DFT results

According to r²SCAN, ceria (CeO2) (Fm-3m) has a ⟨V_Bader⟩(Ce) of 15.0 Å3 and a ⟨V_Bader⟩(O) of 12.6 Å3.
At the r²SCAN+rVV10 level, C14H18O2 (P-1) shows a ⟨V_Bader⟩(C) of 8.8 Å3, a ⟨V_Bader⟩(H) of 6.4 Å3 and a ⟨V_Bader⟩(O) of 17.7 Å3.
According to r²SCAN+rVV10, C₉H₈N₄O₂S (P1̄) has a ⟨V_Bader⟩(C) of 9.5 Å3, a ⟨V_Bader⟩(H) of 5.2 Å3, a ⟨V_Bader⟩(O) of 16.4 Å3, a ⟨V_Bader⟩(N) of 12.7 Å3 and a ⟨V_Bader⟩(S) of 22.9 Å3.
According to r²SCAN, La2Pd4ZnAs3 (P-4m2) has a ⟨V_Bader⟩(La) of 21.7 Å3, a ⟨V_Bader⟩(Pd) of 19.2 Å3, a ⟨V_Bader⟩(Zn) of 14.4 Å3 and a ⟨V_Bader⟩(As) of 19.8 Å3.
At the r²SCAN level, Cs3ScF6 (P4/mnc) shows a ⟨V_Bader⟩(Cs) of 36.0 Å3, a ⟨V_Bader⟩(Sc) of 8.1 Å3 and a ⟨V_Bader⟩(F) of 17.2 Å3.
According to r²SCAN, Ge₉Ni₂₅ (P3̄) has a ⟨V_Bader⟩(Ni) of 10.9 Å3 and a ⟨V_Bader⟩(Ge) of 12.5 Å3.
According to r²SCAN, Al₃CoCu₂HfZr₂ (Amm2) has a ⟨V_Bader⟩(Hf) of 15.1 Å3, a ⟨V_Bader⟩(Zr) of 14.8 Å3, a ⟨V_Bader⟩(Co) of 24.9 Å3, a ⟨V_Bader⟩(Cu) of 22.2 Å3 and a ⟨V_Bader⟩(Al) of 10.2 Å3.
According to r²SCAN, Al₃BaIr (Pm3̄m) has a ⟨V_Bader⟩(Ba) of 27.9 Å3, a ⟨V_Bader⟩(Ir) of 45.5 Å3 and a ⟨V_Bader⟩(Al) of 13.2 Å3.
According to r²SCAN, monoclinic LiO₃V has a ⟨V_Bader⟩(Li) of 3.3 Å3, a ⟨V_Bader⟩(V) of 7.4 Å3 and a ⟨V_Bader⟩(O) of 15.8 Å3.
According to r²SCAN+rVV10, CH₅S (Cc) has a ⟨V_Bader⟩(C) of 12.4 Å3, a ⟨V_Bader⟩(H) of 7.5 Å3 and a ⟨V_Bader⟩(S) of 26.7 Å3.
At the r²SCAN level, Ca₂GaZn (Fm3̄m) shows a ⟨V_Bader⟩(Ca) of 15.1 Å3, a ⟨V_Bader⟩(Zn) of 30.7 Å3 and a ⟨V_Bader⟩(Ga) of 36.3 Å3.
According to r²SCAN, KMo₂O₈Y (Pbcn) has a ⟨V_Bader⟩(K) of 20.6 Å3, a ⟨V_Bader⟩(Y) of 12.0 Å3, a ⟨V_Bader⟩(Mo) of 10.0 Å3 and a ⟨V_Bader⟩(O) of 15.9 Å3.
At the r²SCAN level, Ga₈Pt₂Rh (C2/m) shows a ⟨V_Bader⟩(Rh) of 18.8 Å3, a ⟨V_Bader⟩(Pt) of 21.4 Å3 and a ⟨V_Bader⟩(Ga) of 14.8 Å3.
At the r²SCAN level, Y3RhSe2 (Immm) shows a ⟨V_Bader⟩(Y) of 15.9 Å3, a ⟨V_Bader⟩(Rh) of 33.6 Å3 and a ⟨V_Bader⟩(Se) of 32.0 Å3.
At the r²SCAN level, Bi₂CaF₁₁ (Ibam) shows a ⟨V_Bader⟩(Ca) of 11.8 Å3, a ⟨V_Bader⟩(Bi) of 12.6 Å3 and a ⟨V_Bader⟩(F) of 15.3 Å3.
According to r²SCAN, Ag₂Cs₃F₉La (P3̄m1) has a ⟨V_Bader⟩(Cs) of 34.2 Å3, a ⟨V_Bader⟩(Ag) of 16.5 Å3, a ⟨V_Bader⟩(La) of 18.4 Å3 and a ⟨V_Bader⟩(F) of 15.9 Å3.
According to r²SCAN, BaNi4Sb12 (Im-3) has a ⟨V_Bader⟩(Ba) of 25.2 Å3, a ⟨V_Bader⟩(Ni) of 14.4 Å3 and a ⟨V_Bader⟩(Sb) of 26.8 Å3.
At the r²SCAN level, GaMgPt₂Sr (I4̄m2) shows a ⟨V_Bader⟩(Sr) of 18.2 Å3, a ⟨V_Bader⟩(Mg) of 6.0 Å3, a ⟨V_Bader⟩(Pt) of 30.7 Å3 and a ⟨V_Bader⟩(Ga) of 17.1 Å3.
According to r²SCAN, Ge₆NbZr₂ (C222) has a ⟨V_Bader⟩(Zr) of 14.2 Å3, a ⟨V_Bader⟩(Nb) of 15.6 Å3 and a ⟨V_Bader⟩(Ge) of 18.8 Å3.
At the r²SCAN level, CaPPt₅ (P4/mmm) shows a ⟨V_Bader⟩(Ca) of 10.3 Å3, a ⟨V_Bader⟩(Pt) of 18.3 Å3 and a ⟨V_Bader⟩(P) of 10.9 Å3.
At the r²SCAN level, Si₃Y₂ (Imm2) shows a ⟨V_Bader⟩(Y) of 16.4 Å3 and a ⟨V_Bader⟩(Si) of 24.9 Å3.
According to r²SCAN, GaGeIr₄Zn₂ (P4/mmm) has a ⟨V_Bader⟩(Ir) of 17.5 Å3, a ⟨V_Bader⟩(Zn) of 9.3 Å3, a ⟨V_Bader⟩(Ga) of 9.8 Å3 and a ⟨V_Bader⟩(Ge) of 10.9 Å3.
According to r²SCAN, MgAg5Ga (P4/mmm) has a ⟨V_Bader⟩(Mg) of 6.4 Å3, a ⟨V_Bader⟩(Ag) of 21.2 Å3 and a ⟨V_Bader⟩(Ga) of 14.6 Å3.
According to r²SCAN, Cu₈Mg₃Sc (P3m1) has a ⟨V_Bader⟩(Sc) of 11.6 Å3, a ⟨V_Bader⟩(Mg) of 6.1 Å3 and a ⟨V_Bader⟩(Cu) of 17.5 Å3.
At the r²SCAN+U level, MgNa₄Ni₄O₁₀ (P1) shows a ⟨V_Bader⟩(Na) of 7.8 Å3, a ⟨V_Bader⟩(Mg) of 4.4 Å3, a ⟨V_Bader⟩(Ni) of 7.3 Å3 and a ⟨V_Bader⟩(O) of 12.9 Å3.
According to r²SCAN, Ca₂K₂O₆W (C2/m) has a ⟨V_Bader⟩(K) of 19.6 Å3, a ⟨V_Bader⟩(Ca) of 11.8 Å3, a ⟨V_Bader⟩(W) of 8.8 Å3 and a ⟨V_Bader⟩(O) of 16.4 Å3.
According to r²SCAN, Cu₁₅InZn₄ (P4/mmm) has a ⟨V_Bader⟩(Cu) of 12.2 Å3, a ⟨V_Bader⟩(Zn) of 11.8 Å3 and a ⟨V_Bader⟩(In) of 15.7 Å3.
According to r²SCAN, W2NiB2 (P4/mbm) has a ⟨V_Bader⟩(W) of 12.5 Å3, a ⟨V_Bader⟩(Ni) of 10.1 Å3 and a ⟨V_Bader⟩(B) of 8.2 Å3.
At the r²SCAN level, GeHf₂ (P6̄2m) shows a ⟨V_Bader⟩(Hf) of 17.3 Å3 and a ⟨V_Bader⟩(Ge) of 23.7 Å3.
At the r²SCAN level, FPrSe (P4/nmm) shows a ⟨V_Bader⟩(Pr) of 18.1 Å3, a ⟨V_Bader⟩(Se) of 29.4 Å3 and a ⟨V_Bader⟩(F) of 12.4 Å3.
According to r²SCAN+rVV10, C₁₄H₁₃NO₆Zn (P1̄) has a ⟨V_Bader⟩(N) of 12.9 Å3, a ⟨V_Bader⟩(H) of 4.8 Å3, a ⟨V_Bader⟩(Zn) of 10.0 Å3, a ⟨V_Bader⟩(C) of 9.5 Å3 and a ⟨V_Bader⟩(O) of 16.4 Å3.
According to r²SCAN, BIrPd (P2₁/m) has a ⟨V_Bader⟩(Ir) of 16.0 Å3, a ⟨V_Bader⟩(Pd) of 15.4 Å3 and a ⟨V_Bader⟩(B) of 6.2 Å3.